{"formula": "tetragonal GaGd2Ge2", "sg": "P4/mbm, #127", "xc": "r2SCAN meta-GGA", "largest atomic moment [μB]": 7.11, "magnetisation [T]": 0.00, "size of the spin polarisation at Fermi level [%]": 0.0, "lead of parallel spins over the best other order [meV per magnetic atom]": -24.9}